Computed values

Rb2TeO4 (space group I4/mmm) was studied in PBEsol, where its lowest optical phonon at the zone centre (negative if imaginary) equals 94.44 cm⁻¹, its mean electronic relative permittivity equals 3.805, its long-wavelength refractive index (mean over directions) equals 1.951 and its birefringence (extraordinary less ordinary index) equals -0.200.
ZrSHCl (space group R3m, No. 160) (+1.2% uniaxial deformation along [1-100]) was studied in PET-OMat-S+D3(BJ) (machine-learned potential) (remark: without LO-TO splitting), where its top optical phonon equals 1349 cm⁻¹.
Within PBEsol, Al2GaP2Sb (space group I-4m2, No. 119) (2 GPa) (remark: without LO-TO splitting) is found to have a top optical phonon of 423 cm⁻¹.
TiLi2F6 (space group P-31m, No. 162) (shear strain of +1.12% between the [0001] and [1-100] directions) was studied in r2SCAN, where its energy relative to the unstrained cell equals 0.198 meV/atom and its shear stress equals 0.565 GPa.
Within HSE06, ScSi (space group Cmcm, No. 63) (cell parameters taken from YSi) (remark: without LO-TO splitting) is found to have a top optical phonon of 299 cm⁻¹.
MgHgS2 (space group R-3m) was studied in r²SCAN+D3(BJ) (remark: doubtful), where its mean electron mass equals 0.29 electron masses.
ordered Ge0.2Si0.8 (space group C2/m, No. 12) was studied in N12, where its energy of formation equals 0.0 eV per atom.
Within r2SCAN, Ba2Cu3O5 (space group Cmmm) (remark: without LO-TO splitting) is found to have a top optical phonon of 569 cm⁻¹.
Within PET-OMAD-S (machine-learned potential), RhAgZnH6 (space group F-43m, No. 216) is found to have an elastic constant C11 of 114.6 GPa, an elastic constant C12 of 88.14 GPa and an elastic constant C44 of -5.63 GPa.
AlTlCu2S4 (space group I-4, No. 82) was studied in PBEsol, where its volume equals 20 Å³ per atom.
Cd2Pb4S3Se3 (space group C2/m, No. 12) (+2.25% uniaxial deformation along [010]) was studied in HSE06, where its calculated smallest direct gap equals 1.036 eV, its energy relative to the unstrained cell equals 2.765 meV/atom and its uniaxial stress, positive in tension equals 1.514 GPa.
IrAgS2 (space group R-3m, No. 166) was studied in MS-B86bl, where its energy of formation equals -0.2 eV per atom.
Within PET-MAD-S 1.6 (machine-learned potential), PbMgSeS (space group P1, No. 1) is found to have a lowest optical phonon at the zone centre (negative if imaginary) of 25.38 cm⁻¹.
Within PBEsol, RuPdP (space group P4/nmm) is found to have a volume of 14 Å³ per atom.
Within B1WC, ordered In0.5Ga0.5N (space group P3m1, No. 156) (6 GPa) is found to have a volume of 13 Å³ per atom.
Within r2SCAN, LaMg2Zn2 (space group I4/mmm) is found to have a resistivity times mean free path, ρλ (along c) of 14.93 10⁻¹⁶ Ω m².
Sc2Ni2Si (space group Immm) was studied in vdW-DF2, where its volume equals 16 Å³ per atom.
Within optB88-vdW, Ir2Ni (space group P-3m1, No. 164) (cell parameters taken from RuIr2) is found to have a density of states within about 0.2 eV of the Fermi level of 1.477 states/eV per atom, a mean Fermi velocity of 3.551 10⁵ m/s, a spin polarisation near the Fermi level of -21.22 % and a largest spin moment on one atom of 0.402 μB.
AlZn2NaTe4 (space group I-42m, No. 121) was studied in PBEsol, where its elastic constant C13 equals 33.52 GPa, its elastic constant C33 equals 48.00 GPa, its elastic constant C44 equals 13.33 GPa, its Poisson's ratio (Hill average) equals 0.365, its longitudinal speed of sound in a polycrystal equals 3.403 km/s and its transverse speed of sound in a polycrystal equals 1.567 km/s.
AlB4N3P2 (space group Cm) was studied in r2SCAN, where its density of states within about 0.2 eV of the Fermi level equals 0.109 states/eV per atom, its shear modulus (Hill average) equals 127.0 GPa, its Young's modulus (Hill average) equals 309.5 GPa, its Poisson's ratio (Hill average) equals 0.218, its longitudinal speed of sound in a polycrystal equals 10.45 km/s and its transverse speed of sound in a polycrystal equals 6.270 km/s.
Within PBEsol on HSE06 bands + spin-orbit coupling, CaSrSi (space group F-43m, No. 216) is found to have an electron mobility at 300 K (mean over directions) of 87.47 cm²/(V s).
KNa2InCl6 (space group R-3) was studied in r2SCAN (remark: doubtful), where its hole mass (harmonic mean over directions) equals 4.835 m_e.
Within PBEsol, Cd3Pt (space group P4/mmm, No. 123) (cell parameters taken from PtAu3) (remark: doubtful) is found to have a mean Fermi velocity of 8.830 10⁵ m/s.
ordered GaP0.5Sb0.5 (space group Cm, No. 8) was studied in HISS, where its calculated band gap equals 1.4 eV.
Ag2LaLiP2 (space group P-3m1, No. 164) was studied in MACE-MPA-0 (machine-learned potential), where its volume equals 19 Å³ per atom.
Within r2SCAN, ZnAuNb4C2 (space group P-6m2, No. 187) is found to have a calculated band gap of 0.0 eV.
Within r²SCAN+rVV10, Ga3Co6Nb2Ti (space group Immm, No. 71) is found to have a density of states within about 0.4 eV of the Fermi level of 0.361 states/eV per atom, a spin polarisation near the Fermi level of 67.02 % and a largest spin moment on one atom of 1.059 μB.
Within HSE12s+SOC, Ti4AuSiN2 (space group P-6m2) is found to have a volume of 13 Å³ per atom.
Within r2SCAN, TeO2 (space group Fdd2) (remark: doubtful: it relaxed to a cell whose proportions differ from the given one's by over 8%) is found to have a lowest optical phonon at the zone centre (negative if imaginary) of 143.9 cm⁻¹.
Within PET-OMAD-S (machine-learned potential), AlGa2AsS3 (space group Cm, No. 8) is found to have a volume of 22 Å³ per atom.
Within SevenNet-0 (machine-learned potential), La3Cs3S3Te2Se (space group Cm, No. 8) is found to have a bulk modulus of 24 GPa.
Within PET-MAD-S 1.6+D3(BJ) (machine-learned potential), RaNa4P2 (space group R-3m, No. 166) (-3% uniaxial deformation along [1-100]) is found to have a volume of 25 Å³ per atom.